Calculations on bis(acetylacetonato)dioxomolybdenum adsorbed on clean (111) facet of Cu (surface cell area 1.48 nm², p = 10 Pa) with transition-state theory on rev-vdW-DF2//r2SCAN+rVV10 (remark: this method missed its lab check on desorption) yield a log10 of the equilibrium fractional coverage of the molecular (non-dissociated) precursor state at 250 °C, ignoring its reactions of -2.4.

With transition-state theory on ωB97M-V//r2SCAN+rVV10, we obtain for (cyclopentadienyl)trimethoxohafnium adsorbed on a full inhibitor layer of butanethiol (bound by BuSH + OH* → C4H9S* + H2O; 3.3 per nm²) on amorphous HfO₂ surface with an OH density of 6.7 nm⁻² (surface cell area 1.19 nm², p = 10 Pa) (remark: not checked against measurements; one patch of a glass that a learned potential made; with estimated vibrations) a log10 of the equilibrium fractional coverage of the molecular (non-dissociated) precursor state at 250 °C, ignoring its reactions of -7.3.

Calculations on hydridodimethylaluminium adsorbed on amorphous SiO₂ surface with an OH density of 4.1 nm⁻² (surface cell area 1.45 nm², p = 10 Pa) with transition-state theory on HSE06-D3(BJ)//r2SCAN+rVV10 (remark: not checked against measurements; one patch of a glass that a learned potential made; the slab has a lower form) yield a log10 of the equilibrium fractional coverage of the molecular (non-dissociated) precursor state at 250 °C, ignoring its reactions of -1.4.

With transition-state theory on optB88-vdW//r2SCAN+rVV10, we obtain for bis(acetylacetonato)dioxomolybdenum adsorbed on a full inhibitor layer of acetylacetone (enol) (bound by Hacac → C5H7O2* + ½ H2; 2.7 per nm²) on clean (110) facet of W (surface cell area 1.48 nm², p = 10 Pa) (remark: not checked against measurements; with estimated vibrations) a log10 of the equilibrium fractional coverage of the molecular (non-dissociated) precursor state at 250 °C, ignoring its reactions of -5.3.

With transition-state theory on rev-vdW-DF2//r2SCAN+rVV10, we obtain for RuO4 adsorbed on a full inhibitor layer of 1-octanethiol (bound by OctSH → C8H17S* + ½ H2; 5.7 per nm²) on clean (0001) facet of Ru (surface cell area 1.57 nm², p = 10 Pa) (remark: not checked against measurements; it binds more strongly between the inhibitors; the adsorbed precursor is ionized, so this holds only at about one per cell; with estimated vibrations) a log10 of the equilibrium fractional coverage of the molecular (non-dissociated) precursor state at 250 °C, ignoring its reactions of -6.2.

With transition-state theory on rev-vdW-DF2//r2SCAN+rVV10, we obtain for tricarbonyl(trimethylenemethane)ruthenium adsorbed on Mo(110)-(2×1)-O (0.5 ML, threefold hollow sites) (surface cell area 1.12 nm², p = 10 Pa) (remark: not checked against measurements; a lower, reacted state exists) a log10 of the equilibrium fractional coverage of the molecular (non-dissociated) precursor state at 250 °C, ignoring its reactions of -8.6.

With transition-state theory on r2SCAN+rVV10, we obtain for bis(acetylacetonato)dicarbonylruthenium adsorbed on a full inhibitor layer of butanethiol (bound by BuSH → C4H9S* + ½ H2; 5.6 per nm²), less one molecule per cell, on bare TiN(100) (1.78 nm² cell, gas at 10 Pa) (remark: not checked against measurements; its electronic state is in doubt; the reference layer relaxed to a lower form; with estimated vibrations) a log10 of the equilibrium fractional coverage of the molecular (non-dissociated) precursor state at 250 °C, ignoring its reactions of -10.0.

Calculations on H2 adsorbed on amorphous MoO3 with 4.1 OH per nm² (a model of molybdenum's native oxide), carrying the product of O-H* + Ru(acac)3 → O-Ru(acac)2* + Hacac (surface cell area 1.46 nm², p = 10 Pa) with transition-state theory on r2SCAN+rVV10 (remark: not checked against measurements; one patch of a glass that a learned potential made; the precursor's own reaction is doubtful) yield a log10 of the equilibrium fractional coverage of the molecular (non-dissociated) precursor state at 250 °C, ignoring its reactions of -7.4.